monoclinic HfO₂ (P2₁/c), nitrogen substituting for oxygen neighboring a hydrogen interstitial, O site, CN = 3 (Hf), d_avg = 2.08 Å, M = 1 μB (q = +3), 0 μB (q = +2), metastable at q = +2 / DFT (r2SCAN) (remark: one charge is never the lowest (negative U); it has rearranged away from the named sites; the pair isn't bound at some charges; such values missed their lab check) / effective phonon energy (charge +3, along the +3/+2 configuration coordinate): 22 meV / relaxation energy (charge +2, from the geometry of charge +3): 1.27 eV / Huang Rhys factor (charge +2, from the geometry of charge +3): 45 / effective phonon energy (charge +2, along the +3/+2 configuration coordinate): 24 meV / emission width at 0 K (electron capture at charge +3): 0.44 eV
InGaZnO4 (P2/m), N on O's site, with its cations ordered, on the O site with 2 Ga + 2 Zn neighbours at a mean 1.99 Å, net spin 2 μB at charge +3 and 1 μB at charge +2 / DFT (r2SCAN) (remark: one charge is never the lowest (negative U); the spin is unsure; such values missed their lab check) / effective phonon energy (charge +3, along the +3/+2 configuration coordinate): 20 meV / relaxation energy (charge +2, from the geometry of charge +3): 1.39 eV / Huang Rhys factor (charge +2, from the geometry of charge +3): 54 / effective phonon energy (charge +2, along the +3/+2 configuration coordinate): 22 meV